Calculated properties

[ωB97M-V/SMD//B3LYP-D4 with no outer waters] the aqueous conversion of [Co(C2H7O7P2)(H2O)4]²⁺ (octahedral, singlet, ligand bound by 2 phosphoryl O, protonated at alcohol O and phosphoryl O ×3) to [Co(C2H7O7P2)(H2O)5]²⁺ (octahedral, singlet, ligand bound by 1 phosphoryl O, protonated at alcohol O and phosphoryl O ×3), balanced by liquid water; ligand, in any protonation state: 1-hydroxyethane-1,1-diphosphonate (remark: not checked against measurements): standard-state Gibbs free energy change (25 °C) = 15.9 kJ/mol
[r²SCAN-D4/SMD//B3LYP-D4 with no outer waters] aqueous conversion of [Co(C9H6NO)(H2O)4]⁺ (octahedral, quartet, ligand bound by 1 phenolic O and 1 ring N) to [Co(C9H6NO)(H2O)3]⁺ (trigonal bipyramidal, quartet, ligand bound by 1 phenolic O and 1 ring N), balanced by liquid water; ligand, in any protonation state: 8-hydroxyquinolinate (remark: not checked against measurements): standard-state Gibbs free energy change (25 °C) = 13.1 kJ/mol
[ωB97M-V/SMD//B3LYP-D4 with no outer waters] aqueous conversion of [NbO(C10H13N2O8)(H2O)] (distorted pentagonal bipyramidal, singlet, ligand bound by 2 amine N and 3 carboxyl O, protonated at carboxyl O) to [Nb(C10H12N2O8)(OH)(H2O)] (square antiprismatic, singlet, ligand bound by 2 amine N and 4 carboxyl O), balanced by liquid water; ligand, in any protonation state: ethylenediaminetetraacetate (remark: not checked against measurements): standard-state Gibbs free energy change (25 °C) = 5.1 kJ/mol
[r²SCAN-D4/SMD//B3LYP-D4 with no outer waters] the aqueous conversion of [Cr(C6H4O2)2(H2O)2]⁻ (octahedral, quartet, ligand bound by 4 phenolic O) to [Cr(C6H4O2)(C6H5O2)(OH)(H2O)2]⁻ (octahedral, quartet, ligand bound by 3 phenolic O, protonated at phenolic O), balanced by liquid water; ligand, in any protonation state: catecholate (remark: not checked against measurements): standard-state Gibbs free energy change (25 °C) = 33.2 kJ/mol
[ωB97M-V/SMD//B3LYP-D4 with 12 explicit outer waters and a learned potential's vibrations] aqueous conversion of [Hf(C6H5O)(OH)(H2O)6]²⁺ (dodecahedral, singlet, ligand bound by 1 phenolic O) to [Hf(C6H5O)(OH)(H2O)4]²⁺ (octahedral, singlet, ligand bound by 1 phenolic O), balanced by liquid water; ligand, in any protonation state: phenolate (remark: not checked against measurements; unsure by about 10 kJ/mol): standard-state Gibbs free energy change (25 °C) = 33.0 kJ/mol
[ωB97M-V/SMD//B3LYP-D4 with no outer waters] the aqueous conversion of [CuBr2(H2O)3] (square pyramidal, doublet) to [CuBr2(H2O)4] (octahedral, doublet), balanced by liquid water (remark: not checked against measurements): standard-state Gibbs free energy change (25 °C) = 10.7 kJ/mol
[ωB97M-V/SMD//B3LYP-D4 with 12 explicit outer waters and a learned potential's vibrations] aqueous conversion of [Pb(C3H2O4)2(H2O)]²⁻ (seesaw, singlet, ligand bound by 3 carboxyl O) to [Pb(C3H2O4)2]²⁻ (seesaw, singlet, ligand bound by 4 carboxyl O), balanced by liquid water; ligand, in any protonation state: malonate (remark: not checked against measurements; unsure by about 10 kJ/mol): standard-state Gibbs free energy change (25 °C) = 4.0 kJ/mol
[LC-ωPBE-D3(BJ)/SMD//B3LYP-D4 with no outer waters] aqueous conversion of [Ba(C3H3O4)(H2O)8]⁺ (capped square antiprismatic, singlet, ligand bound by 1 carboxyl O, protonated at carboxyl O) to [Ba(C3H3O4)(H2O)7]⁺ (dodecahedral, singlet, ligand bound by 1 carboxyl O, protonated at carboxyl O), balanced by liquid water; ligand, in any protonation state: malonate (remark: not checked against measurements): standard-state Gibbs free energy change (25 °C) = -11.3 kJ/mol
[ωB97M-V/SMD//B3LYP-D4 with no outer waters] aqueous conversion of [Ba(H2O)9]²⁺ (tricapped trigonal prismatic, singlet) to [Ba(H2O)8]²⁺ (square antiprismatic, singlet), water gained or lost referenced to the liquid (remark: not checked against measurements): standard-state Gibbs free energy change (25 °C) = -0.6 kJ/mol
[PBE0-D3(BJ)/SMD//B3LYP-D4 with no outer waters] aqueous conversion of [Mg(C6H5O7)(OH)(H2O)2]²⁻ (octahedral, singlet, ligand bound by 1 alcohol OH and 2 carboxyl O, protonated at coordinated alcohol O) to [Mg(C6H5O7)(OH)(H2O)3]²⁻ (octahedral, singlet, ligand bound by 1 alcohol OH and 1 carboxyl O, protonated at coordinated alcohol O), balanced by liquid water; ligand, in any protonation state: citrate (remark: not checked against measurements): standard-state Gibbs free energy change (25 °C) = 22.2 kJ/mol
[PBE0-D3(BJ)/SMD//B3LYP-D4 with no outer waters] the aqueous conversion of [As(C2O4)(OH)2]⁻ (seesaw, singlet, ligand bound by 2 carboxyl O) to [AsO(C2O4)]⁻ (trigonal pyramidal, singlet, ligand bound by 2 carboxyl O), balanced by liquid water; ligand, in any protonation state: oxalate (remark: not checked against measurements): standard-state Gibbs free energy change (25 °C) = 11.6 kJ/mol
[ωB97M-V/SMD//B3LYP-D4 with no outer waters] the aqueous conversion of [Sn(C3H2O4)2(H2O)2] (octahedral, singlet, ligand bound by 4 carboxyl O) to [Sn(C3H2O4)(C3H3O4)(OH)(H2O)] (octahedral, singlet, ligand bound by 4 carboxyl O, protonated at carboxyl O), balanced by liquid water; ligand, in any protonation state: malonate (remark: not checked against measurements): standard-state Gibbs free energy change (25 °C) = 4.1 kJ/mol